Computed values

With r2SCAN with semicore states, we obtain for a Zn atom (bonded to 4 O at 1.89 to 2.05 Å) (the lower in coupling of 2 such) in low-density amorphous structure of InGaZnO4 at 4.75 grams per cubic centimetre (no defects, quench #5) (remark: such values missed their lab check; a learned potential made the glass) a quadrupole coupling C_Q of ⁶⁷Zn of -23.4 MHz.